Computed values

Al8Mo3 (C2/m, no. 12), random distribution of aluminum vacancies, concentration 8% on the aluminum sublattice, 6.1 per 100 sites overall / DFT (PBEsol) / typical dNN(Mo–Mo): 3.14 Å / typical dNN(Mo→Al): 2.56 Å / typical dNN(Al–Al): 2.64 Å